Simulation summary

## monoclinic HfO₂(1̄11) with hydroxyl coverages of 2.3 OH/nm² (terminal) and 2.3 OH/nm² (bridging), reaction O-H* + O-Zr(NMe2)3* → (O)2Zr(NMe2)2* + HNMe2 (later ligand exchange; following O-H* + Zr(NMe2)4 → O-Zr(NMe2)3* + HNMe2; the grafted Zr is bonded to two O of the surface), 1.31 nm² slab cell
r2SCAN+rVV10 results
Bader charge on the reacting O atom in the transition state: -1.32 e
Bader charge on the reacting H atom in the transition state: 0.57 e
Bader charge on the reacting Zr atom in the transition state: 2.45 e
Bader charge on the reacting N atom in the transition state: -1.20 e

## clean β-Si₃N₄(101̄0) surface, W atom (in F4W; bonded to 4 F, and to 2 N of the surface) of reacted WF6 (split into F4W (on N) and 2 × F (on Si)), surface coverage 0.76 nm⁻²
r2SCAN on r2SCAN+rVV10 geometries results
remark: other products may be lower; less sure, as electrons probably drifted into a level that the hole pulls down
W Bader charge (core-hole state, incl. hole charge): 2.79 e
ΔN_Bader of the adsorbate (core-hole state minus ground state, overestimates charge transfer): 0.93

## BAs [F4̄3m], substitutional C solute on the As site at a coherent (111) twin boundary, ortho-twin, in the -1 charge state
PBEsol on rescaled r2SCAN geometries (VASP) results
remark: not checked against measurements; uncertain by about 0.005 eV from the potential step across the fault
dopant segregation energy at the site closest to the fault plane, taken from the side of the polar fault with the lower dopant energy, negative values meaning segregation is favored: 0.097 eV
minimum segregation energy over sites near the planar fault, for the side of the polar fault on which the defect has the lower energy, negative if bound to the fault: 0.015 eV

## cubic Y₂O₃, N_O-V_Y pair, charge 0, spin 1, on the Y site with 6 O at a mean 2.28 Å, about C1 symmetry, nucleus: Y with 5 O at 2.16 to 2.29 Å and 1 N at 2.70 Å, 2.7 Å from the atom with the most spin
r2SCAN on HSE06 geometries results
remark: the isotropic part lacks core polarization
⁸⁹Y Fermi contact coupling a_iso: -5.85 MHz
⁸⁹Y dipolar hyperfine coupling constant T (A∥ = A_iso + 2T): -1.25 MHz